DFT results

Calculations on a free-standing (111) slab of polar orthorhombic (Pca21) ZrO2 with 6 cation layers (polar axis c, with 1 × (OH⁻ added on the positive face and H⁺ added on the negative face), doped with 1 Al for Zr and 1 interstitial H per 46 Å² cell, dopants in the outermost cation layer at the polarization's negative face) with LDA on r²SCAN+rVV10 geometries (remark: not checked against measurements; includes a lasting rearrangement of the host) yield a solution energy (corundum and H2O consumed, monoclinic ZrO2 formed) of -0.543 eV per Al.